Calculated properties

Si, Vac_{Si}–H_{i} center, charge -1, C3v symmetry, local vibrational mode: the highest of 2, mainly a stretch of Si-H | RPBE at r2SCAN's lattice (remark: the ground state's spin is unsure) | harmonic wavenumber for a supercell of 64 lattice sites with single-k-point sampling 2015 cm⁻¹